DFT results

Compound	System	Theory	Average bond length for the stretching mode [Å]
(101)-oriented alpha-cristobalite SiO₂ with 4.9 Q3 Si-OH surface sites per nm²	band of the O-H stretch of weakly hydrogen-bonded OH bonded to Si (the lower in wavenumber of 2 such; 2 modes per cell) at the reacting site before the step O-H* + SiMe3(OEt) → O-SiMe2(OEt)* + CH4, 1.6 nm² cell	rev-vdW-DF2	0.981